formula & case & theory & remark & lower end of the estimated range of log10 of the TiN(100) versus Si3N4 uptake-rate ratio at 150 °C & lower end of the estimated range of log10 of the TiN(100) versus Si3N4 uptake-rate ratio at 250 °C & lower end of the estimated range of log10 of the TiN(100) versus Si3N4 uptake-rate ratio at 350 °C & upper limit of the base-10 logarithm of the uptake rate on TiN(100) relative to Si3N4 at 150 °C & upper limit of the base-10 logarithm of the uptake rate on TiN(100) relative to Si3N4 at 250 °C & upper limit of the base-10 logarithm of the uptake rate on TiN(100) relative to Si3N4 at 350 °C \\
\hline
bare TiN(100) versus amorphous Si3N4 with 4.3 NH2 and 4.3 NH per nm² & initial uptake of tricarbonyl(2,3-dimethylbutadiene)ruthenium after the inhibitor bis(dimethylamino)dimethylsilane (100 Pa; a full layer wherever it stays), precursor at 10 Pa & transition-state theory on rev-vdW-DF2//r2SCAN+rVV10 (no better than guessing on published processes) & this method missed its lab check on sticking probabilities; first steps on ideal surfaces, not a film's selectivity; one patch of a glass that a learned potential made; the limits are for a further step that takes 1 s or no time; the slab has a lower form; this approach missed its lab check on selectivity; uptake on TiN(100) is rough & 15.7 & 12.1 & 9.7 & 17.1 & 13.4 & 10.9 \\